Simulation summary

| compound | space group | system | theory | result |
|---|---|---|---|---|
| Y<sub>3</sub>Zn<sub>2</sub>Ga | P-3m1 | - | r2SCAN | heat of formation -0.51 eV/atom |
| Ti<sub>4</sub>BiN<sub>2</sub>S(11-20) surface | P-6m2 | film thickness 4.8 Å | r2SCAN | electron work function 3.79 eV |